r²SCAN gives SiGe (F-43m) with Cd on 6.25% of the Ge sites (1.5×10²¹ cm⁻³) (ordered alloy, periodic array of neutral dopants, at the undoped r2SCAN lattice, no spin-orbit coupling) (remark: not checked against measurements) a ratio of free-hole concentration to dopant concentration of 2. r²SCAN predicts that Si (Fd-3m) doped with 1.56 at.% substitutional Zn (7.7×10²⁰ cm⁻³) (periodic array of neutral dopants, at the undoped r2SCAN lattice, no spin-orbit coupling) (remark: not checked against measurements; one dopant per cell can't show mixed charge states) has a ratio of free-hole concentration to dopant concentration of 2. LAK on r2SCAN+rVV10 geometries predicts that 2H-MoTe2 (P63/mmc) substitutionally doped with vanadium to 4.1×10²⁰ cm⁻³ (3.12% of the molybdenum sites) (bulk layered crystal, periodic array of neutral dopants, at the undoped r2SCAN+rVV10 lattice, no spin-orbit coupling) (remark: not checked against measurements) has a ratio of free-hole concentration to dopant concentration of 1. r²SCAN gives bulk InSb (F-43m) in which 1.56% of the antimony sites are occupied by silicon (impurity density 2.3×10²⁰ cm⁻³) (periodic array of neutral dopants, at the undoped r2SCAN+rVV10 lattice, no spin-orbit coupling) (remark: not checked against measurements) a ratio of free-hole concentration to dopant concentration of 1. LAK on r2SCAN geometries predicts that bulk InSb (F-43m) in which 3.12% of the indium sites are occupied by magnesium (impurity density 4.5×10²⁰ cm⁻³) (periodic array of neutral dopants, at the undoped r2SCAN+rVV10 lattice, no spin-orbit coupling) (remark: not checked against measurements) has a ratio of free-hole concentration to dopant concentration of 1. r²SCAN gives the F-43m phase of BAs with Cd-for-B substitution at 6.25% of the B positions (doping level 2.3×10²¹ cm⁻³) (periodic array of neutral dopants, at the undoped r2SCAN lattice, no spin-orbit coupling) (remark: not checked against measurements; one dopant per cell can't show mixed charge states) a ratio of free-hole concentration to dopant concentration of 1. HSE06 on r2SCAN geometries predicts that InSb (F-43m) with Ca on 3.12% of the In sites (4.5×10²⁰ cm⁻³) (periodic array of neutral dopants, at the undoped r2SCAN+rVV10 lattice, no spin-orbit coupling) (remark: not checked against measurements) has a ratio of free-hole concentration to dopant concentration of 1 and a theoretical forbidden energy gap of the dopant-free host of 0.317 eV. r²SCAN predicts that Ga-substituted Si3Ge (P-4m2, 1.56% of Ge atoms replaced, dopant density 1.9×10²⁰ cm⁻³) (ordered alloy, periodic array of neutral dopants, at the undoped r2SCAN lattice, no spin-orbit coupling) (remark: not checked against measurements) has a ratio of free-hole concentration to dopant concentration of 1. r²SCAN gives bulk BAs (F-43m) in which 1.56% of the boron sites are occupied by beryllium (impurity density 5.7×10²⁰ cm⁻³) (periodic array of neutral dopants, at the undoped r2SCAN lattice, no spin-orbit coupling) (remark: not checked against measurements) a ratio of free-hole concentration to dopant concentration of 1.